First-principles data

## the gas-phase ion-pair formation e⁻ + CH2(SiMe3)2 → (CH3)3SiCH2Si(CH2)(CH3)2⁺ (rearranged) + H⁻ + e⁻, parent molecule: bis(trimethylsilyl)methane
CCSD(T)//ωB97X-D3(BJ) results
remark: not checked against measurements
thermodynamic threshold (T = 0 K): 9.50 eV

## gas-phase dissociative electron attachment e⁻ + GaH2(OMe) → GaH(OMe) + H⁻
CCSD(T)//ωB97X-D3(BJ) results
remark: not checked against measurements
thermodynamic threshold (T = 0 K): 2.68 eV

## gas-phase reaction Si(CH3)3(OC(CH3)(CHC(CH3)(O))) → Hacac + Si(CH2)(CH3)2, Hacac: acetylacetone (enol)
r2SCAN+rVV10//PBE0-D3(BJ) results
remark: the same calculation in ωB97M-V missed its lab check on main-group barriers
enthalpy barrier at 298 K for one step: 289.7 kJ mol⁻¹

## densified a-SiO2, reaction Si-O + H2O → Si-OH + H-O of one molecule with one Si-O bond, minimum encountered when sampling such bonds
r2SCAN+rVV10 results
remark: barely checked against measurements; the glass is a bond-switching model; probably about 0.2 eV too low, to judge by coupled cluster on molecules
transition state energy ETS (referenced to the free gas and pristine glass): 0.01 eV

## deprotonation of [TiF3(OH)(H2O)2] in water to give [TiF3(OH)2]⁻, H2O and H⁺
r2SCAN-D4/SMD//B3LYP-D4 with no outer waters and a literature proton hydration energy results
remark: the same calculation in ωB97M-V/SMD missed its lab check; the method's mean absolute error on like measurements is 4.0 log units
pK_a at 25 °C: 4.7

## CO2 on the bare CoSi2(111) surface, terminated by a complete Si-Co-Si trilayer, intact molecule, surface coverage 0.91 nm^-2
rev-vdW-DF2 results
closest bonding distance of adsorbate C to surface Co: 1.86 Å

## unsupported (101) nanosheet comprising 8 cationic layers of orthorhombic Pca21-HfO2, ε_biaxial = -3%, bare slab, polar axis ∥ [001], +/− faces defined by as-cut P
one-shot HSE06 on r2SCAN+rVV10 orbitals and geometries results
remark: not checked against measurements; the film left that phase as it relaxed, and what it became depends on the search; the k-mesh can miss a band edge
ionisation potential at the positive polar surface: 6.61 eV
IP on the negative side of the polarization: 6.61 eV
Eea (positively polarised face): 1.87 eV
EA (negative polar face): 1.87 eV
calculated electronic band gap (counting any surface states): 4.74 eV

## CH2NH2 adsorbed on Si-terminated C54-TiSi2(111)
optB88-vdW//rev-vdW-DF2 results
remark: the same calculation in rev-vdW-DF2 missed its lab check
formation energy E_f with respect to gaseous CH4, NH3 and H2: 0.66 eV

## dissociation of adsorbed Al(N(CH3)2)2F into adsorbed Al(N(CH3)2)2 and F on Al-terminated Al3Ti(110)
rev-vdW-DF2 results
remark: this method puts whole depositions too far uphill
reaction energy at infinite separation of the adsorbed species: 0.47 eV

## gas-phase reaction GeH2(NHMe2) → GeH2 + HNMe2
PBE0-D3(BJ) results
r(Ge-N), leaving ligand, reactant geometry: 2.140 Å
summed Wiberg-Mayer bond order to the departing ligand: 0.53
relaxed force constant of the dissociating bond: 107 N/m
q_Bader(LG), reactant (LG = leaving group): 0.13 e
De (frozen fragment geometries): 138 kJ mol⁻¹

## polar orthorhombic HfO2 (space group Pca2_1) with 3.12% of the cations replaced by La and 3.12% by Ta, stress-free, single Hf30LaTaO64 special quasirandom structure, collective polarization reversal through the nonpolar tetragonal intermediate
DFT (LDA) results
remark: not checked against measurements
transition-state energy for polarization switching, relative to the initial polar state: 69.9 meV per formula unit
ΔE(reversed − initial), same dopant site occupancy: -3.6 meV per formula unit
Ps along c (ΔP/2): 55.9 μC/cm²

## zinc-blende AlP in F-43m, In on Al's site
DFT (r2SCAN) results
shortest In–P separation, defect charge 0: 2.49 Å
In dopant offset from the lattice site at q = 0: 0.04 Å

## Hf-site Ru in free-standing 1T-HfS2 single layer
r2SCAN+rVV10 results
remark: a lower bound, as the guest's own compounds aren't counted; not checked against measurements
neutral defect formation energy under Hf-rich conditions, with μ_Ru referenced to hcp Ru: 5.27 eV
neutral defect formation energy under S-rich conditions, with μ_Ru referenced to hcp Ru: 0.07 eV

## RhAl in Pm-3m, O trapped at a vacancy of Al, O next to 4 Al and 1 Rh, one Rh atom moved from its own site to a site of Al
DFT (r2SCAN) results
nearest O–Al separation: 1.95 Å
nearest O–Rh separation: 2.11 Å
off-center displacement of O from the vacancy at the nearest ideal Rh site: 1.15 Å

## RuSi in Pm-3m, no. 221, V_Ru–S complex, S coordinated by 6 Si and 2 Ru
RPBE on rescaled r2SCAN geometries results
remark: not checked against measurements; the small cell strains the interstitial, raising its energy
binding energy of interstitial sulfur to the vacancy excluding ZPE (positive for attraction): 3.46 eV
energy released when the vacancy captures an interstitial S atom (positive if exothermic, with r²SCAN zero-point correction): 3.49 eV

## the gas-phase ion-pair formation e⁻ + Rh(hfac)(CO) → Rh(CO)⁺ + hfac⁻ + e⁻, hfac: hexafluoroacetylacetonato
PBE0-D3(BJ)//ωB97X-D3(BJ) results
remark: not checked against measurements
thermodynamic threshold (T = 0 K): 7.48 eV

## amorphous InGaZnO4, Ga atom (bonded to 4 O; 3.51 Å from the defect) at interstitial H (charge +1; as a hydroxyl; nearest metals Ga at 2.5 Å, Zn at 2.5 Å, Zn at 2.5 Å, Zn at 2.6 Å and Ga at 3.0 Å)
DFT (r2SCAN) results
remark: not checked against measurements; a learned potential made the glass; without the cell's charged background, about 0.2 eV higher per unit of positive charge; with the core hole its sign may differ
Ga 1s binding energy shift in the initial-state approximation, relative to the Ga mean in the pristine film: 0.21 eV
initial-state ΔBE(Ga 1s) vs. the same atom without the defect: 0.08 eV

## antiparallel bilayer of boron phosphide on WS2 in AbA Ba stacking, stacking listed bottom to top, anions in uppercase, layers strained to a common in-plane lattice constant
r2SCAN+rVV10 results
remark: not checked against measurements
calculated electronic band gap: 1.12 eV

## AlN (wurtzite), Ca content 16.7% and Si content 16.7% of cation sites, zero stress, one Al32Ca8Si8N48 special quasirandom structure (SQS)
hybrid DFT (HSE06) results
remark: this method missed its lab check
calculated electronic band gap (counting any defect levels): 3.69 eV

## pristine Mo(110), ordered monolayer of the amine C18H39N (R-NH2 → RNH2*, R = octadecyl), areal density 4.09 nm⁻², 2-molecule supercell
optB88-vdW on rev-vdW-DF2 geometries results
remark: this kind of calculation missed its lab check; such changes were mostly too negative; noisy by about 0.05 eV
work function shift ΔΦ on coating: -2.51 eV

## NiAl in Pm-3m, no. 221, (111) slab, outer planes as cut: Ni/Al/Ni/Al at depths of 0.0/0.8/1.7/2.5 Å
r2SCAN+rVV10//rev-vdW-DF2 results
remark: not checked against measurements
surface energy γ (at mid-range chemical potentials): 2.70 J/m²

## Cu in Fm-3m, no. 225, Ca_Cu at the unstable stacking fault along the 1/2[1-10] slip path on (110)
PBEsol on r2SCAN geometries results
remark: not checked against measurements
segregation energy at the site closest to the fault plane (negative = bound): -0.576 eV

## amorphous AlOF, ligand transfer F* + SiHCl(CH3)2 → Cl* + SiHF(CH3)2, which hands Cl to a top Al atom (originally bonded to 4 F and 2 O), lateral cell area of 1.39 nm²
rev-vdW-DF2//r2SCAN+rVV10 results
remark: not checked against measurements; one site of one small amorphous model; the starting site has a lower form
pre-reaction adsorption energy, negative for a bound state: -0.70 eV
ΔE (separated reactants → separated products): -0.04 eV
reaction energy with products still adsorbed, relative to the separated reactants: -1.04 eV
ΔE_des of the gaseous product: 1.00 eV

## gaseous NiPr2, name: diisopropylaminyl radical
CCSD(T)//ωB97X-D3(BJ) results
adiabatic electron affinity (AEA): 0.82 eV